Crystal; Space group; System; Theory; Electron band mass [m₀]
barium indate; #46; under uniaxial strain of +1% in the [100] direction; WC; 0.24